{"compound": "the reaction CH3C(O)CHCHCHCHCH* → CH2C(O)CHCHCHCHCH* + H* on Mo(110)", "method": "harmonic transition-state theory on RPBE//rev-vdW-DF2", "log10 of the forward rate constant in s⁻¹ at 200 °C": 3.9, "log10 of the forward rate constant in s⁻¹ at 300 °C": 5.5, "log10 of the forward rate constant in s⁻¹ at 400 °C": 6.6, "log₁₀(k_−1/s⁻¹), reverse step, per site with θ = 1 for each reacting adsorbate, T = 300 °C": 1.3}
{"compound": "elementary step cyclo[C(C(C)(CH2))CCHC(CH2)CHCH]* -> cyclo[C(C(C)(CH2))CCC(CH2)CHCH]* + H* on the Ru(10-15) surface", "method": "harmonic transition-state theory on RPBE//rev-vdW-DF2", "log10 of the forward rate constant in s⁻¹ at 200 °C": 8.9, "log10 of the forward rate constant in s⁻¹ at 300 °C": 9.7, "log10 of the forward rate constant in s⁻¹ at 400 °C": 10.3, "log₁₀(k_−1/s⁻¹), reverse step, per site with θ = 1 for each reacting adsorbate, T = 300 °C": 6.9}